Simulation summary

When a surface W atom (bonded to 10 W, and to N and C of the adsorbate; 0.1 Å above the adsorbate-free surface's top heavy atom) beside reacted Zr(NMe2)4 (split into C8H23N4Zr (on W) and H (on W)) on bare W(110) (coverage 0.88 per nm²) is calculated with RPBE ΔSCF on r2SCAN+rVV10 geometries (remark: its lab check passed, but had no case like this; other products may be lower), the W 4f7/2 BE (vs. EF, one-point calibration to experiment) is 31.42 eV and the W 4f7/2 chemical shift referenced to the substrate's own W 4f7/2 line is 0.03 eV.
We ran r2SCAN ΔSCF on a W atom (bonded to 10 W at 2.56 to 3.27 Å; in the electrode's outer plane) in a stack of monoclinic HfO2(010) between W(110) electrodes (remark: atoms' shifts narrowly missed their lab check; one small model of the interface) and found that its W 4f7/2 BE (vs. EF, calibrated to one measured line) is 30.74 eV and its W 4f CLS vs. mean BE inside the electrode is -0.29 eV.